Simulation summary

HSE06 gives barium cadmium telluride (Ba4CdTe5) (I4/mmm) a volumetric mass density of 5.258 g/cc, a ⟨d_NN⟩ of 3.283 Å, an a-axis lattice constant of 4.914 Å, a unit cell dimension c of 33.99 Å and a mean distance between the cadmium site and the 6 closest atoms of 3.337 Å.

SCAN0 predicts that MgBeGe2P4 (I-4) (-2% biaxial strain in the (110) plane) has a theoretical smallest direct gap of 2.463 eV.